Within BEEF-vdW on rev-vdW-DF2 geometries, an ordered monolayer of the thiol C18H38S (R-SH → RS* + H*, R = octadecyl, H* on a surface anion) on bare RuO2(110) (2.55 molecules per nm², 1 per cell) (remark: not checked against measurements; r2SCAN+rVV10's magnetism here may be an artefact) is found to have a work function of the bare surface of 5.78 eV.
Within BEEF-vdW on rev-vdW-DF2 geometries, an ordered monolayer of the phosphonic acid C6H7O3P (R-PO(OH)2 → RPO3H* + ½ H2, R = phenyl) on bare Al(111) (4.84 molecules per nm², 2 per cell) (remark: not checked against measurements) is found to have a work function of the bare surface of 4.29 eV.